DFT results

## N2O adsorbed on Mo(110) precovered with 10.7 O per nm², 1.12 nm² cell
rev-vdW-DF2 results
remark: this method missed its lab check on clean surfaces; the layer rearranges into a higher form than its reference, and a lower one may exist; an adsorbed state may be short-lived; it may split as it lands; the layer has a lower arrangement that the search missed
adsorption energy (negative values indicate binding): -1.71 eV

## Rh(acac)3 adsorbate on the (211) face of Rh bearing an adlayer of 11.2 boron atoms per square nanometer, 1.78 nm² cell, acac: acetylacetonate
RPBE//rev-vdW-DF2 results
remark: the same calculation in rev-vdW-DF2 missed its lab check on clean surfaces; the surface itself rearranges
adsorption energy (negative values indicate binding): 0.70 eV

## SiH2I2 adsorbed on Ru/Si-terminated CsCl-type RuSi(110) precovered with 3.1 PF3 per nm², slab cell with a surface area of 0.97 nm²
optB88-vdW//rev-vdW-DF2 results
remark: the same calculation in rev-vdW-DF2 missed its lab check on clean surfaces; it may split as it lands
adsorption energy (negative values indicate binding): -0.80 eV
change in adsorption energy relative to the clean surface (positive = weaker binding): 0.92 eV

## CH3NCH2 adsorbed on Si-terminated Mo5Si3(110)
r²SCAN+rVV10//rev-vdW-DF2 results
remark: the same calculation in rev-vdW-DF2 missed its lab check
adsorption energy (negative values indicate binding): -2.45 eV
reaction energy to form it from the gases CH4, NH3 and H2: 1.04 eV

## H2O2 adsorbed on bare hexagonal La2O3(0001), associative (non-dissociative) adsorption at 0.83 nm⁻²
r²SCAN+rVV10 results
remark: at best metastable, as a reacted form is lower in r2SCAN+rVV10
E_ads (negative for stable adsorption): -1.02 eV

## Si2Cl6/α-cristobalite SiO2(101) with 4.9 F nm⁻², associative (non-dissociative) adsorption at 0.61 nm⁻²
rev-vdW-DF2//r²SCAN+rVV10 results
remark: not checked against measurements
E_ads (negative for stable adsorption): -0.39 eV

## CoCp(CO)2 adsorbed on hydroxylated β-Ga2O3(010), with 5.8 terminal OH and 5.8 bridging OH per nm², associative (non-dissociative) adsorption at 0.73 nm⁻²
rev-vdW-DF2//r²SCAN+rVV10 results
remark: not checked against measurements
E_ads (negative for stable adsorption): -0.64 eV

## SiH3N(CH3)2 adsorbed on Si-terminated Mo3Si(110) precovered with 3.7 PF3 per nm², 1.35 nm² cell
rev-vdW-DF2 results
remark: this method missed its lab check on clean surfaces; the layer rearranges into a higher form than its reference, and a lower one may exist
adsorption energy (negative values indicate binding): -1.41 eV
change in adsorption energy relative to the clean surface (positive = weaker binding): 0.85 eV

## CH3* on Al-terminated θ-CuAl2(001) with 2.2 dmap/nm², 1.83 nm² cell, dmap: 1-dimethylamino-2-propoxide
RPBE//rev-vdW-DF2 results
remark: the same calculation in rev-vdW-DF2 missed its lab check on clean surfaces; the surface itself rearranges
adsorption energy (negative values indicate binding): -1.52 eV

## pyridine adsorbed on bare monoclinic ZrO2(001), coverage 0.93 per nm², intact
HSE06-D3//r²SCAN+rVV10 results
remark: the surface is metastable, as it has a lower form; a bond of the surface opens
E_ads (negative for stable adsorption): -2.21 eV

## SiH3CH3 adsorbed on Si-terminated C54-TiSi2(111) precovered with 15.4 F per nm², 1.36 nm² cell
r²SCAN+rVV10//rev-vdW-DF2 results
remark: the same calculation in rev-vdW-DF2 missed its lab check on clean surfaces; the surface itself rearranges; the layer rearranges into a lower form than its reference; the layer has a lower arrangement that the search missed; may include a further rebuilding of the surface
adsorption energy (negative values indicate binding): -0.27 eV

## N2 adsorbed on the Ir(111) surface with 1.9 preadsorbed EtCp ligands per nm², slab cell with a surface area of 1.61 nm²
rev-vdW-DF2 results
remark: this method missed its lab check on clean surfaces
adsorption energy (negative values indicate binding): -0.51 eV

## TMSCl adsorbed on the clean Ag(111) surface, associative (non-dissociative) adsorption at 0.87 nm⁻²
vdW-DF2 results
remark: the same calculation in r2SCAN+rVV10 missed its lab check
E_ads (negative for stable adsorption): -0.37 eV

## EtSH adsorbed on InP(100)-(2×2), ending in P dimers with one H each, associative (non-dissociative) adsorption at 0.72 nm⁻²
rev-vdW-DF2//r²SCAN+rVV10 results
remark: not checked against measurements
E_ads (negative for stable adsorption): -0.47 eV

## TaCl5/Ta(110), clean surface, associative (non-dissociative) adsorption at 0.81 nm⁻²
rev-vdW-DF2 results
remark: the same calculation in r2SCAN+rVV10 missed its lab check; at best metastable, as a reacted form is lower in r2SCAN+rVV10
E_ads (negative for stable adsorption): -4.78 eV

## NiCp(NO) adsorbed on Ni/Si-terminated NiSi(111) precovered with 2.6 H per nm², 1.16 nm² cell
RPBE//rev-vdW-DF2 results
remark: the same calculation in rev-vdW-DF2 missed its lab check on clean surfaces
adsorption energy (negative values indicate binding): -0.52 eV
change in adsorption energy relative to the clean surface (positive = weaker binding): 0.81 eV

## Si2H6 adsorbate on a hydroxylated In2O3(111) surface (bixbyite structure) with a bridging OH coverage of 3.4 per nm², associative (non-dissociative) adsorption at 0.56 nm⁻²
HSE06-D3//r²SCAN+rVV10 results
remark: not checked against measurements; at best metastable, as a reacted form is lower in r2SCAN+rVV10; a bond of the surface opens
E_ads (negative for stable adsorption): -0.94 eV

## adsorbed AlH2(N(CH3)2) on RuAl(110) with Al/Ru termination
rev-vdW-DF2 results
remark: this method missed its lab check
adsorption energy (negative values indicate binding): -3.82 eV
formation energy relative to Al(s), CH4(g), NH3(g) and H2(g): -1.45 eV

## Zr(NMe2)4 adsorbed on Si0.5Ge0.5(100)-(2×1), with one Cl on each dimer atom, associative (non-dissociative) adsorption at 0.82 nm⁻²
HSE06-D3//r²SCAN+rVV10 results
remark: not checked against measurements; the gap nearly closes, so it's sensitive to the cell and method; one random arrangement of the alloy; at best metastable, as a reacted form is lower in r2SCAN+rVV10
E_ads (negative for stable adsorption): -0.67 eV

## acetic acid adsorbed on zinc-blende ZnS(110), with one H2S for each top Zn, a third of them split into SH and H, associative (non-dissociative) adsorption at 0.82 nm⁻²
ωB97M-V//r²SCAN+rVV10 results
remark: not checked against measurements
E_ads (negative for stable adsorption): -0.72 eV

## atomic chlorine on the Ni-terminated (100) surface of δ-Ni2Si (lattice axes b < a < c), precovered with 15.3 Si atoms per nm², slab cell with a surface area of 1.05 nm²
rev-vdW-DF2 results
remark: this method missed its lab check on clean surfaces
adsorption energy (negative values indicate binding): -3.57 eV
change in adsorption energy relative to the clean surface (positive = weaker binding): 0.00 eV

## C₆H₅NH₂ on a clean GaSb(110) slab, associative (non-dissociative) adsorption at 0.63 nm⁻²
r²SCAN+rVV10 results
remark: this method missed its lab check
E_ads (negative for stable adsorption): -1.22 eV

## MoO2Cl2 adsorbed on fluorinated anatase TiO2(001) with 4.7 terminal F per nm², associative (non-dissociative) adsorption at 0.78 nm⁻²
RPBE-D3//r²SCAN+rVV10 results
remark: not checked against measurements; the real surface's reconstruction is left out
E_ads (negative for stable adsorption): -0.86 eV

## adsorbed C2H2 on a bare monoclinic HfO2 (-111) surface, associative (non-dissociative) adsorption at 0.76 nm⁻²
ωB97M-V//r²SCAN+rVV10 results
E_ads (negative for stable adsorption): -1.18 eV